DFT results

According to r2SCAN, HgRu2O6 in P-31m has a hole mass (in the ab plane) of 1.0 m_e and a hole mass (along c) of 1.8 m_e. According to r2SCAN, CaYMg14 in P4/mmm has an energy of formation of -0.02 eV/atom.